Computed values

* Al on Hf's site in a stack of amorphous HfO2 between W(110) electrodes with 6.2 more O per nm², 3.1 Å from the electrode's outer plane at interface 1, in the amorphous HfO2, at a site bonded to 7 O, 8.8×10¹³ per cm²: HSE06 hybrid DFT (remark: one site in one model; includes a wider rearrangement of the stack; a hybrid's energy for a metal is a doubtful reference; not checked against measurements) E_f(E_F = electrode Fermi level) vs. fcc Al and hcp Hf 1.30 eV
* methylated a-SiO2 representing SiOCH, with surface densities of 2.8 nm⁻² for Si-CH3 and 1.4 nm⁻² for OH, RuO4 adsorbed on a full inhibitor layer of HCOOH (bound by HCOOH + OH* → CHO2* + H2O; 1.4 per nm²), less one molecule per cell,, 1.45 nm² surface unit cell, gas-phase pressure of 10 Pa: transition-state theory on optB88-vdW//r2SCAN+rVV10 (remark: not checked against measurements; one patch of a glass that a learned potential made; the slab may have a lower form; with estimated vibrations) log10 of the fractional coverage of physisorbed or chemisorbed intact molecules in equilibrium with the gas at 250 °C, not counting reactions -5.9
* CH3CH(CH3)NCHCH3 adspecies on the Si termination of CoSi2(111): optB88-vdW//rev-vdW-DF2 (remark: the same calculation in rev-vdW-DF2 missed its lab check) adsorption energy E_ads (negative = bound) -1.28 eV, E_form (ref. CH4(g), NH3(g), H2(g)) 3.20 eV
* fluorinated monoclinic HfO2(-111), with 18.3 F per nm², reaction Hf* + 4 F* + NH3(g) → Hf vacancy + HfF3(NH2)(g) + HF(g) at a top Hf atom (originally bonded to already come out onto the surface, 6.3 Å from its site, and has 6 F), in a rebuilt form of the surface, 1.31 nm² cell: RPBE//r2SCAN+rVV10 (remark: r2SCAN+rVV10 missed its lab check on which materials etch; the surface has many rebuilt forms, and lower ones may exist; the surface is metastable, as it has a lower form) overall reaction energy, normalised to the number of atoms removed 2.23 eV
* CCHCCHCO adsorbate on Rh(111): rev-vdW-DF2 shortest adsorbate-to-substrate C–Rh bond distance 1.94 Å, shortest adsorbate-to-substrate O–Rh bond distance 2.13 Å, d_max(C-C) within the adsorbate 1.45 Å, C–H bond distance in the adsorbate 1.10 Å, C–O bond distance in the adsorbate 1.29 Å
* Sc-doped wurtzite GaN (41.7% of cations replaced), dopants in full columns along [0001], no external stress, supercell composition Ga28Sc20N48: r2SCAN+rVV10 unit-cell edge length a 3.336 Å, c lattice parameter 5.164 Å
* SiCl2I_ads → SiCl2_ads + I_ads on silicon-terminated NbSi2(10-12): rev-vdW-DF2 breaking Si-I bond distance at the TS 3.32 Å, TS imaginary mode frequency with a frozen slab (absolute value) 47 1/cm, net charge on the adsorbate at the saddle point (Bader partitioning) -0.53 e, E_ZPE(TS) − E_ZPE(IS) -0.01 eV
* amorphous InGaZnO_x (In/Ga/Zn molar ratio 1/3/2), O atom (bonded to 1 In and 2 Ga; to 2 In and 2 Ga without the defect; 2.89 Å from the defect) at an O vacancy (charge +2; the missing O was bonded to 2 In, 1 Ga and 1 Zn; nearest metals In at 2.1 Å, Ga at 2.2 Å, Zn at 2.5 Å, Zn at 3.6 Å and In at 3.6 Å): HSE06 on r2SCAN geometries (remark: such values missed their lab check; a learned potential made the glass) C_Q (e²qQ/h) of ¹⁷O 6.87 MHz
* amorphous InGaZnO_x (In/Ga/Zn molar ratio 1/1/2), O atom (neighbours Ga at 1.84 Å (which has 3 O), Ga at 1.92 Å (5 O), In at 2.21 Å (6 O); 2.84 Å from the defect) at an O vacancy (charge +1; the missing O was bonded to 1 Ga and 2 Zn; nearest metals Ga at 1.8 Å, Zn at 2.0 Å, Zn at 2.4 Å, Zn at 3.5 Å and Zn at 3.7 Å): r2SCAN meta-GGA (remark: a learned potential made the glass; this form is never the stable one in HSE06) s-orbital spin population in the atom's PAW sphere 0.007 electrons, p-electron spin moment of the atom within its PAW sphere 0.062 electrons
* Pd adsorbed on free-standing monolayer 1T-SnS2: rev-vdW-DF2 q at E_F = E_VBM + E_g/2 0.00 e
* Be,O-codoped wurtzite AlN with 2.08% of the cation sites occupied by Be and 2.08% of the anion sites by O, fully relaxed, single Al47BeN47O SQS: r2SCAN meta-GGA open-circuit LA velocity along c, v_L^D 11.20 km/s
* amorphous InGaZnO_x (In/Ga/Zn molar ratio 5/1/3), In atom (neighbours O at 2.03, 2.10, 2.25 and 2.26 Å; H at 1.85 Å; nearest metal Zn at 3.10 Å; 1.85 Å from the defect) at an O vacancy holding one H (charge +1; as H on metal; the missing O was bonded to 3 In and 1 Zn; nearest metals In at 1.9 Å, In at 2.5 Å, In at 2.5 Å, Zn at 2.6 Å and In at 3.3 Å): LAK ΔSCF on r2SCAN geometries (remark: not checked against measurements; a learned potential made the glass; includes a lasting rearrangement of the glass; without the cell's charged background, about 0.2 eV higher per unit of positive charge) indium 3d core-level binding energy minus its mean value in the film without defects 0.16 eV
* 4H-carborundum, substitutional boron impurity at the carbon site, 4H structure, k site of the C sublattice, charge-neutral, 1 unpaired spin, 1E20 defects/cm3, mean over crystal directions: PBEsol (partly with r2SCAN force constants) + T-matrix and Boltzmann transport (remark: the same calculation in r2SCAN missed its lab check; leaves out scattering by the defect's spin or reorientation; rough, as its electronic state depends on the k-points; the force constants are rough; sensitive to a small gap between the defect's levels) thermal conductivity (lattice part, 200 K) 386 W/mK, thermal conductivity (lattice part, 400 K) 169 W/mK, thermal conductivity (lattice part, 600 K) 113 W/mK
* one adsorbed Mo atom at a step along the close-packed direction of Mo(110) with an alternating Mo–Zn edge: transition-state theory on RPBE with r2SCAN+rVV10's prefactor (remark: the same calculation in r2SCAN+rVV10 missed its lab check on barriers; the adatom is metastable, as it's lower once it enters or rearranges the surface; the added element's arrangement is assumed) intralayer hop rate per path on the terrace, 25 °C 410 s⁻¹, intralayer hop rate per path on the terrace, 100 °C 36000 s⁻¹, intralayer hop rate per path on the terrace, 250 °C 5.9e+06 s⁻¹, intralayer hop rate per path on the terrace, 400 °C 1e+08 s⁻¹
* surface reaction cyclo[CH(O)CH2CH2CHCHCH2CH2CH](ads) → cod(ads) + O(ads) on Ir(211), cod: 1,5-cyclooctadiene: optB88-vdW//rev-vdW-DF2 (remark: the same calculation in rev-vdW-DF2 missed its lab check) activation barrier relative to the adsorbed reactant 0.95 eV
* lanthanum substituted for hafnium and complexed with one oxygen vacancy at the head-to-tail 90° (011) domain boundary in orthorhombic HfO2 (space group Pca21), a twin that exchanges b and c, by the operation (a,c,b), charge +1, defect at (0, 0, 0) and (0.25, -0.25, -0.25) of the non-polar parent's cell, 3-fold O site, one defect per 74 Å² of wall: PBEsol on r2SCAN+rVV10 geometries (remark: not checked against measurements; the periodic cell distorts the wall's potential step; the wall slides freely from some places; uncorrected for its images' field, which can attract the wall) domain-wall binding energy of the defect (positive = bound) 0.638 eV
* amorphous Si3N4 with 4.3 NH2 and 4.3 NH per nm², reaction N-H* + MoO2Cl2 → N-MoO2Cl* + HCl at a full inhibitor layer of pinacolborane (bound by HBpin + H* → BC6H12O2* + H2; 1.7 per nm²), 1.16 nm² cell, gas at 10 Pa: transition-state theory on r2SCAN+rVV10 (remark: not checked against measurements; an unconfirmed saddle; its edge-sharing tetrahedra may be unusually reactive; one patch of a glass that a learned potential made; the slab has a lower form; with estimated vibrations) Arrhenius activation energy E_a with the adsorbed state as initial state, T = 400 °C 1.24 eV, log10 of the prefactor of the reaction from the adsorbed state in s⁻¹ at 400 °C 13.2, log10 of the rate constant from the adsorbed state in s⁻¹ at 400 °C 3.9, log10 of the reactive uptake coefficient at 400 °C -7.8
* reaction NiCl2* + SiH3* → NiCl* + SiH3Cl* on Ni-terminated δ-Ni2Si(100) (axes b < a < c): harmonic transition-state theory on RPBE//rev-vdW-DF2 (remark: further bonds break past the saddle) common logarithm of the rate constant of the forward reaction in s⁻¹ per site, at 200 °C and unit coverages 2.7, common logarithm of the rate constant of the forward reaction in s⁻¹ per site, at 300 °C and unit coverages 4.6, common logarithm of the rate constant of the forward reaction in s⁻¹ per site, at 400 °C and unit coverages 5.9, lg(k_rev/s⁻¹) at 300 °C, site-normalised, unit coverages 7.2
* gaseous IrO2F2, name: difluorodioxoiridium: ωB97M-V//ωB97X-D3(BJ) (remark: not checked against measurements) adiabatic ionisation energy 10.90 eV
* amorphous InGaZnO_x (In/Ga/Zn molar ratio 1/2/1), Ga atom (bonded to 5 O; 3.90 Å from the defect) at an O vacancy (charge +2; the missing O was bonded to 3 Ga; nearest metals Ga at 2.0 Å, Ga at 2.1 Å, Ga at 2.2 Å, Zn at 2.7 Å and Zn at 3.1 Å): HSE06 on r2SCAN geometries (remark: such values missed their lab check; a learned potential made the glass) ⁷¹Ga NMR quadrupolar coupling parameter C_Q 18.8 MHz
* aluminium nitride, substitutional molybdenum impurity at the aluminum site, defects of charge +3 at 1×10²⁰ cm⁻³, no scattering by free electrons or holes, mean over crystal directions: HSE06 (partly with r2SCAN force constants) + T-matrix and Boltzmann transport (remark: the same calculation in r2SCAN missed its lab check on dopants that give free carriers; the defect's scattering is probably a little low; from a small supercell, whose images affect the defect strongly) lattice thermal conductivity at room temperature with defect scattering from force-constant changes only 200 W/mK
* neutral Si–N hydrolysis of Si(NH2)(OH)2-N(SiH3)2 (Si3N4 cluster model) in water, 3 additional explicit water molecules, pure water, associative mechanism: ωB97M-V/C-PCM//B3LYP-D4 (remark: this method missed its lab check; ωB97M-V's Si-N barriers are far below those from measured etch rates) free energy of activation ΔG_act (25 °C, max. rise from reactants or any prior minimum) 76.0 kJ mol⁻¹, decadic logarithm of the Eyring–Polanyi rate per bond in s⁻¹ at 25 °C in neat water -0.5
* HF2⁻-induced rupture of the Si–Si bond in the model silicon cluster SiH3-SiH3 in water, 3 extra explicit H2O, [etchant] = 1 M, associative pathway: LC-ωPBE-D3(BJ)/SMD//B3LYP-D4 (remark: this method missed its lab check; no saddle was found, so a constrained structure stands in for it; in ωB97M-V/SMD it lies below a neighboring minimum, so is no barrier from that side) relative Gibbs energy of TS2 (Si-Si cleavage, 25 °C, separated reactants = 0) 112.1 kJ mol⁻¹
* amorphous InGaZnO_x (In/Ga/Zn molar ratio 1/4/1), Ga atom (bonded to 6 O; 3.86 Å from the defect) at interstitial H (charge -1; as a hydroxyl; nearest metals Ga at 2.4 Å, Zn at 2.5 Å, Zn at 2.5 Å, Ga at 2.8 Å and In at 3.0 Å): HSE06 on r2SCAN geometries (remark: such values missed their lab check; a learned potential made the glass; it may ionize in a larger cell; metals trap two of the electrons, and in HSE06 such forms are almost never as stable as charge +1) ⁷¹Ga NMR quadrupolar coupling parameter C_Q -7.8 MHz